Simulation summary

Task: estimate the r2SCAN + T-matrix and Boltzmann transport result for an Au-for-Si substitution in 4H-silicon carbide (4H, Si(h) site, neutral charge state, 3 unpaired electrons, defect concentration 1×10²⁰ cm⁻³) (remark: this method missed its lab check; leaves out scattering by the defect's spin or reorientation).
Answer: mean phonon-defect scattering rate from the force-constant change alone (2 THz) 0.12 ns⁻¹, mean phonon-defect scattering rate from the force-constant change alone (3 THz) 0.70 ns⁻¹, mean phonon-defect scattering rate from the force-constant change alone (4 THz) 2.8 ns⁻¹, mean phonon-defect scattering rate from the force-constant change alone (6 THz) 44 ns⁻¹, mean phonon-defect scattering rate from the force-constant change alone (8 THz) 140 ns⁻¹ and mean phonon-defect scattering rate from the force-constant change alone (12 THz) 85 ns⁻¹

Task: estimate the PBEsol (partly with r2SCAN force constants) + T-matrix and Boltzmann transport result for a Hf-for-Ga substitution in beta-gallium oxide (space group No. 12) (octahedral Ga position, defect charge +1, N_defect = 1 x 10^20 cm^-3, carrier scattering of phonons omitted) (remark: the same calculation in r2SCAN missed its lab check on dopants that give free carriers; the defect's scattering is probably a little low; the longest shear waves are probably too slow).
Answer: mean phonon-defect scattering rate from the force-constant change alone (1 THz) 0.11 ns⁻¹